amorphous multicomponent oxide with In, Ga and Zn cations in a mole ratio of 3:1:2, O atom (bonded to 2 Ga and 1 Zn at 1.82 to 2.00 Å), defect-free, quenched sample 2 | HSE06 on r²SCAN geometries (remark: such values missed their lab check; a learned potential made the glass) | quadrupole coupling C_Q of ¹⁷O: 5.69 MHz
aqueous cleavage of the Si-O bond of Si(OSiH3)2(SiH3)-OSiH3 (a cluster model of silicon's native oxide) by F⁻, 3 further explicit waters, etchant at 1 mol/L, associative path | LC-ωPBE-D3(BJ)/SMD//B3LYP-D4 (remark: this method missed its lab check) | Gibbs energy of the reactant complex relative to the separated reactants (25 °C): 45.5 kJ/mol | Gibbs energy of the intermediate relative to the separated reactants (adduct, 25 °C): 39.4 kJ/mol | Gibbs energy of the second transition state relative to the separated reactants (Si-O breaks, 25 °C): 79.2 kJ/mol | Gibbs energy of the product complex relative to the separated reactants (25 °C): 50.5 kJ/mol
low-density amorphous structure of InGaZnO4 at 5.24 grams per cubic centimetre, Zn atom (bonded to 4 O; 3.96 Å from the defect) at an O vacancy holding one H (charge -1; as H on metal; the missing O was bonded to 1 Ga and 2 Zn; nearest metals Zn at 1.6 Å, Ga at 1.7 Å, Zn at 2.1 Å, Zn at 2.8 Å and Zn at 3.7 Å) | HSE06 on r²SCAN geometries (remark: such values missed their lab check; a learned potential made the glass; it may ionize in a larger cell; metals trap two of the electrons, and in HSE06 such forms are almost never as stable as charge +1) | quadrupole coupling C_Q of ⁶⁷Zn: 22.0 MHz
Ruddlesden-Popper-type Sr2TiO4 with hafnium substituting for 2 of the titanium atoms in 4 formula units, lowest arrangement found, stress-free, space group P21/c, the ideal Ruddlesden-Popper cell's axes a ≤ b | DFT-LDA (remark: the same calculation in r2SCAN+rVV10 missed its lab check) | soft-mode frequency along a: 146 cm-1 | soft-mode frequency along b: 146 cm-1 | soft-mode frequency along c: 225 cm-1 | soft-mode share of the ionic permittivity along a: 0.16 | soft-mode share of the ionic permittivity along b: 0.16 | soft-mode share of the ionic permittivity along c: 0.12
F on O's site in a stack of amorphous Al2O3 between W(110) electrodes with 6.2 more O per nm², 1.8 Å from the electrode's outer plane at interface 1, at a site bonded to 1 Al + 3 W, 8.8×10¹³ per cm² | LAK (remark: one site in one model; the defect moves or rebonds away from this site; not checked against measurements) | formation energy at the electrode's Fermi level (against F2 molecules and O2 molecules): 0.26 eV
gas-phase electron-impact dissociative ionization W(CO)3(N2) + e⁻ → CO⁺ + W(CO)2(N2) + 2e⁻ | ωB97M-V//ωB97X-D3(BJ) (remark: not checked against measurements) | thermochemical threshold energy at 0 K: 16.58 eV
the reaction MoCl4* + H* → MoCl3* + HCl* on Si-terminated Mo3Si(110) | RPBE//rev-vdW-DF2 (remark: this method puts whole depositions too far uphill) | reaction energy (each species adsorbed separately): 0.29 eV
dissociation of adsorbed C2H5 into adsorbed CH3CH and H on Mo/Si-terminated tetragonal MoSi2(110) | harmonic transition-state theory on rev-vdW-DF2 (remark: this method missed its lab check on barriers) | log10 of the forward rate constant in s⁻¹ (200 °C): 9.0 | log10 of the forward rate constant in s⁻¹ (300 °C): 9.7 | log10 of the forward rate constant in s⁻¹ (400 °C): 10.3 | log10 of the backward rate constant in s⁻¹ (300 °C, per site at unit coverages): 7.1